Simulation summary

| Crystal | Symmetry | System | Method | Remark | ΔE$_{f}$ [eV] |
|---|---|---|---|---|---|
| ScRuGa | P-62m | neutral Ru-on-Ga antisite (next to 3 Ru and 6 Sc), 27-atom cell, from the pure elements | HSE06 | doubtful: it includes the strain energy of another functional's geometry | 1.60 |
| gallium aluminum arsenide (Ga$_{3}$Al$_{5}$As$_{8}$) | Pmm2, #25 | neutral point defect V$_{\mathrm{Ga}}$ (site 2 of 2), 64 atoms per supercell, pure elements as reference | PET-OMAD-S (machine-learned potential) | - | 3.17 |
| Zr3RhCu2Al3 | P31m | neutral B interstitial, 27-atom cell, from the pure elements | r²SCAN+D3(BJ)-ATM | - | 0.65 |
| hafnium tantalum vanadium carbide (HfTa$_{2}$V$_{3}$C$_{6}$) | P4mm, #99 | neutral point defect Vac$_{\mathrm{Ta}}$ (site 1 of 2), 48 atoms per supercell, pure elements as reference | PBEsol | - | 5.08 |
| Sn$_{3}$Ge$_{2}$SiN$_{8}$ | Cm, #8 | neutral point defect Si$_{\mathrm{Sn}}$ (4-fold site), 28 atoms per supercell, pure elements as reference | HSE06 | doubtful: it includes the strain energy of another functional's geometry | -1.64 |
| lanthanum gold aluminum silicide (La$_{3}$AuAl$_{3}$Si$_{2}$) | P31m, #157 | neutral point defect Al$_{\mathrm{Si}}$, 27 atoms per supercell, pure elements as reference | HSE06 | doubtful: it includes the strain energy of another functional's geometry | 0.48 |
| B$_{3}$NPAs | Cm, #8 | neutral point defect N$_{\mathrm{As}}$, 24 atoms per supercell, pure elements as reference | OFR2 | doubtful: it includes the strain energy of another functional's geometry | -0.71 |
| lithium thallium bromide (Li$_{3}$Tl$_{2}$Br$_{5}$) | C2/m, #12 | neutral point defect V$_{\mathrm{Br}}$ (site 3 of 3), 30 atoms per supercell, pure elements as reference | PBEsol | - | 3.30 |